Calculated properties

Task: estimate the DFT (r2SCAN) result for trigonal LiTlHgF<sub>6</sub> (P-31c).
Answer: field gradient Vzz (Hg) 1.27 ×10²¹ V/m², field gradient's asymmetry (Hg) 0.00, quadrupole coupling size (Hg) 11.9 MHz and highest NQR line (Hg) 5.96 MHz

Task: estimate the r2SCAN+rVV10 result for BaAu2Te2 (I41/amd).
Answer: field gradient Vzz (Au) -43.3 ×10²¹ V/m² and field gradient's asymmetry (Au) 0.14

Q: What does DFT (r2SCAN) give for monoclinic Ti<sub>8</sub>IrSi<sub>2</sub> (C2/m)?
A: The field gradient Vzz (Ir) is 15.2 ×10²¹ V/m², the field gradient's asymmetry (Ir) is 0.77, the quadrupole coupling size (Ir) is 301 MHz and the highest NQR line (Ir) is 165 MHz.

Q: What does DFT (r2SCAN) give for tetragonal PtAu<sub>2</sub>Zn<sub>3</sub> (P4/mmm)?
A: The field gradient Vzz (Pt) is 11.6 ×10²¹ V/m², the field gradient's asymmetry (Pt) is 0.00, the field gradient Vzz (Au) is 8.97 ×10²¹ V/m², the field gradient's asymmetry (Au) is 0.00, the quadrupole coupling size (Au) is 119 MHz and the highest NQR line (Au) is 59.3 MHz.

Q: What does r2SCAN+rVV10 give for Cs2NaHgCl5 (Cmc21)?
A: The field gradient Vzz (Hg) is -24.9 ×10²¹ V/m² and the field gradient's asymmetry (Hg) is 0.61.

Task: estimate the DFT (r2SCAN) result for tetragonal SrMg<sub>4</sub>Ir<sub>2</sub> (P4<sub>2</sub>/mnm).
Answer: field gradient Vzz (Ir) 7.73 ×10²¹ V/m², field gradient's asymmetry (Ir) 0.99, quadrupole coupling size (Ir) 153 MHz and highest NQR line (Ir) 87.8 MHz

Q: What does r2SCAN+rVV10 give for hexagonal La<sub>2</sub>NiBeI (P-6m2)?
A: The field gradient Vzz (La) is -2.71 ×10²¹ V/m², the field gradient's asymmetry (La) is 0.00, the quadrupole coupling size (La) is 13.5 MHz and the highest NQR line (La) is 2.89 MHz.

Task: estimate the DFT (r2SCAN) result for orthorhombic YPtIn<sub>2</sub> (Cmcm).
Answer: field gradient Vzz (Pt) 10.9 ×10²¹ V/m² and field gradient's asymmetry (Pt) 0.03

Task: estimate the DFT (r2SCAN) result for tetragonal TiHg (P4/mmm).
Answer: field gradient Vzz (Hg) -24.9 ×10²¹ V/m² and field gradient's asymmetry (Hg) 0.00

Task: estimate the DFT (r2SCAN) result for orthorhombic CaMg<sub>5</sub>Pt<sub>2</sub> (Immm).
Answer: field gradient Vzz (Pt) -6.60 ×10²¹ V/m² and field gradient's asymmetry (Pt) 0.00

Task: estimate the DFT (r2SCAN) result for SrIr4Ge6 (I-42m).
Answer: field gradient Vzz (Ir) 11.7 ×10²¹ V/m² and field gradient's asymmetry (Ir) 0.16

Task: estimate the DFT (r2SCAN) result for IrPd2Al2 (Cmmm).
Answer: field gradient Vzz (Ir) 8.56 ×10²¹ V/m², field gradient's asymmetry (Ir) 0.17, quadrupole coupling size (Ir) 169 MHz and highest NQR line (Ir) 84.8 MHz

Task: estimate the DFT (r2SCAN) result for orthorhombic NbMnNiPt (Pmmm).
Answer: field gradient Vzz (Pt) 5.05 ×10²¹ V/m² and field gradient's asymmetry (Pt) 0.98

Task: estimate the DFT (r2SCAN) result for tetragonal WRh<sub>2</sub>Pt (I4/mmm).
Answer: field gradient Vzz (W) -0.34 ×10²¹ V/m², field gradient's asymmetry (W) 0.00, field gradient Vzz (Pt) -8.90 ×10²¹ V/m² and field gradient's asymmetry (Pt) 0.00

Task: estimate the r2SCAN+rVV10 result for NaAgAu2Br6 (P1).
Answer: field gradient Vzz (Ag) 4.35 ×10²¹ V/m²

Task: estimate the DFT (r2SCAN) result for rhombohedral Pd<sub>2</sub>Pt<sub>2</sub>Cu (R-3m).
Answer: field gradient Vzz (Pd) -0.19 ×10²¹ V/m², quadrupole coupling size (Pd) 2.97 MHz, highest NQR line (Pd) 0.890 MHz, field gradient Vzz (Pt) -2.80 ×10²¹ V/m² and field gradient's asymmetry (Pt) 0.00